Calculated properties

Crystal  Space group  System  Method  Remark  Result
ThPtGa intermetallic  #189  single tin impurity atom  r²SCAN  it replaces Ga; with a chemical potential of -0.79 eV for the replaced atom  solution enthalpy referenced to the pure solute element -0.55 eV
Mo3Co2N  P4132  dilute Rh solute  r²SCAN  it replaces Co; with a chemical potential of 0.0 eV for the replaced atom  solution enthalpy referenced to the pure solute element -0.60 eV
ZrMn6Ge6  P6/mmm  dilute As solute  r²SCAN  it replaces Ge; with a chemical potential of 0.0 eV for the replaced atom  solution enthalpy referenced to the pure solute element -0.20 eV
eta2-CuAl  #12  single phosphorus impurity atom  r²SCAN  it replaces Al; with a chemical potential of -0.26 eV for the replaced atom  solution enthalpy referenced to the pure solute element 0.88 eV
perovskite CaRuO3  -  single aluminum impurity atom  r²SCAN  it replaces Ru; with a chemical potential of -1.4 eV for the replaced atom  solution enthalpy referenced to the pure solute element -6.76 eV
Cr2GaC (chromium gallium carbide)  #194  single iridium impurity atom  r²SCAN  it replaces Ga; with a chemical potential of -0.42 eV for the replaced atom  solution enthalpy referenced to the pure solute element -0.05 eV
Pt  -  single silicon impurity atom  r²SCAN  it replaces Pt  solution enthalpy referenced to the pure solute element -1.36 eV; dissolution enthalpy under solute-saturated conditions 1.05 eV; volume change -2.8 Å³ per solute atom; strongest solute–vacancy binding energy among neighboring sites 0.28 eV
antiperovskite Sc3SnC  -  single magnesium impurity atom  r²SCAN  it replaces Sn; with a chemical potential of -2.75 eV for the replaced atom  solution enthalpy referenced to the pure solute element -0.79 eV
Sc2Ru5GaSi2 (scandium ruthenium gallium silicide)  #127  single antimony impurity atom  r²SCAN  it replaces Ga; with a chemical potential of -1.02 eV for the replaced atom  solution enthalpy referenced to the pure solute element -1.21 eV
Nb3Si2  P4/mbm  dilute Au solute  r²SCAN  it replaces Nb; with a chemical potential of -1.0 eV for the replaced atom  solution enthalpy referenced to the pure solute element -0.04 eV
NbRuP (niobium ruthenium phosphide)  #62  single tin impurity atom  r²SCAN  it replaces P; with a chemical potential of -2.17 eV for the replaced atom  solution enthalpy referenced to the pure solute element 1.18 eV
black P  #64  single aluminum impurity atom  r2SCAN+rVV10  it replaces P  solution enthalpy referenced to the pure solute element 0.33 eV; dissolution enthalpy under solute-saturated conditions 1.79 eV; volume change 2.8 Å³ per solute atom